{"formula": "amorphous indium gallium oxide with an atomic In:Ga ratio of 3:1", "case": "O atom (neighbours Ga at 1.87 Å (which has 5 O), In at 2.23 Å (6 O), In at 2.27 Å (6 O), In at 2.53 Å (4 O); 2.65 Å from the defect) at an O vacancy holding one H (charge 0; as H on metal; the missing O was bonded to 2 In and 1 Ga; nearest metals In at 2.0 Å, Ga at 2.2 Å, Ga at 2.9 Å, In at 3.3 Å and In at 3.6 Å)", "xc": "HSE06 on r2SCAN geometries", "remark": "not checked against measurements; a learned potential made the glass; it may ionize in a larger cell; this form is never the stable one in HSE06", "¹⁷O isotropic hfcc [MHz]": -84.0, "principal value of A(¹⁷O) with the smallest magnitude [MHz]": -76.0, "principal ¹⁷O HFCC (middle in magnitude) [MHz]": -76.0, "principal ¹⁷O HFCC (largest in magnitude) [MHz]": -102}
{"formula": "InGaZnO4 (amorphous, quench rate = 3 K/ps)", "case": "O atom (neighbours In at 2.18 Å (which has 5 O), In at 2.23 Å (4 O), In at 2.23 Å (5 O), In at 2.25 Å (6 O); 2.77 Å from the defect) at an O vacancy holding one H (charge 0; as H on metal; the missing O was bonded to 2 In and 1 Zn; nearest metals In at 1.9 Å, In at 2.1 Å, Zn at 2.1 Å, Ga at 3.3 Å and Zn at 3.4 Å)", "xc": "LAK on r2SCAN geometries", "remark": "not checked against measurements; a learned potential made the glass; it may ionize in a larger cell; this form is never the stable one in HSE06", "¹⁷O isotropic hfcc [MHz]": -143, "principal value of A(¹⁷O) with the smallest magnitude [MHz]": -129, "principal ¹⁷O HFCC (middle in magnitude) [MHz]": -130, "principal ¹⁷O HFCC (largest in magnitude) [MHz]": -168}
{"formula": "amorphous gallium zinc oxide with an atomic Ga:Zn ratio of 2:1", "case": "O atom (neighbours Ga at 1.84 Å (which has 4 O), Ga at 1.85 Å (3 O), Zn at 2.04 Å (4 O); 4.84 Å from the defect) at an O vacancy holding one H (charge 0; as H on metal; the missing O was bonded to 2 Ga and 1 Zn; nearest metals Ga at 1.6 Å, Zn at 1.8 Å, Ga at 3.0 Å, Zn at 3.3 Å and Ga at 3.4 Å)", "xc": "LAK on r2SCAN geometries", "remark": "not checked against measurements; a learned potential made the glass; this form is never the stable one in HSE06", "¹⁷O isotropic hfcc [MHz]": -48.4, "principal value of A(¹⁷O) with the smallest magnitude [MHz]": -33.8, "principal ¹⁷O HFCC (middle in magnitude) [MHz]": -33.9, "principal ¹⁷O HFCC (largest in magnitude) [MHz]": -77.5}
{"formula": "amorphous InGaZnO_x (In/Ga/Zn molar ratio 1/3/6)", "case": "O atom (neighbours Ga at 1.84 Å (which has 4 O), Ga at 1.88 Å (3 O), Zn at 1.97 Å (4 O); 3.0 Å from the defect) at an O vacancy holding one H (charge 0; as H on metal; the missing O was bonded to 1 Ga and 3 Zn; nearest metals Zn at 1.6 Å, Ga at 1.8 Å, Zn at 2.2 Å, Zn at 2.7 Å and Zn at 3.5 Å)", "xc": "r²SCAN", "remark": "not checked against measurements; a learned potential made the glass; this form is never the stable one in HSE06", "¹⁷O isotropic hfcc [MHz]": -40.1, "principal value of A(¹⁷O) with the smallest magnitude [MHz]": -32.2, "principal ¹⁷O HFCC (middle in magnitude) [MHz]": -32.4, "principal ¹⁷O HFCC (largest in magnitude) [MHz]": -55.6}